DFT (r2SCAN) gives monoclinic GeO2 [P21/c] (lattice fixed to that of TiO2) a static dielectric constant of 29.6. When unstrained GeO2 (phase not stated) is measured, the static permittivity is 7.44 (in the basal plane, 298 K, infrared).
DFT (PBEsol) predicts that YPbO2Cl [I4mm] has a static dielectric constant of 25.5.